Compound  Case  Method  Remark  E_bind (>0 if bound) with respect to 2 separate H_i at 5.5 Å inside a-InGa3Zn2O8, EF at the a-InGa3Zn2O8 valence-band maximum [eV]  Dissociation energy into 2 separate interstitial H atoms 5.5 Å into amorphous InGa3Zn2O8 (positive if bound), Fermi level at midgap in amorphous InGa3Zn2O8 [eV]
defect complex V_O + 2 H near the heterointerface of an amorphous Al2O3 film on amorphous InGa3Zn2O8  z = 4.9 Å into amorphous InGa3Zn2O8, with z = 0 at interface 1  HSE06  one site in one model; a lower structure may be missing; the passivant doesn't stay bonded at the defect; a nearby site is lower; a lower state of another sort isn't counted; includes a wider rearrangement of the stack; an unsure charge correction; not checked against measurements  -0.36  -0.36